DFT results

According to r²SCAN, PdTeO4 (space group Pbcn) has an electron effective mass along b of 0.52 m₀, an effective electron mass in the a direction of 0.67 m₀ and an electron effective mass along c of 0.79 m₀.
At the r²SCAN level, the La-Rh-Ag compound La5RhAg4 (space group P4/mmm) shows a (ρλ)_max (worst transport axis) of 18.5 ×10⁻¹⁶ Ω m².
According to r²SCAN, Sr3Mg2Sn9 (space group Immm) has a Drude plasma frequency of 3.86 eV, a vF,rms of 6.15 ×10⁵ m/s, a ρ0 × λ of 22.1 ×10⁻¹⁶ Ω m², a lowest free-carrier plasma energy of 3.42 eV, a largest intraband plasma frequency of 4.43 eV and a ρ0λ along the best axis of 18.7 ×10⁻¹⁶ Ω m².
At the r²SCAN level, the Ag-Au-Zn compound AgAuZn5 (space group P4/mmm) shows a density of states at the Fermi level with spin-orbit coupling of 0.27 per eV per atom.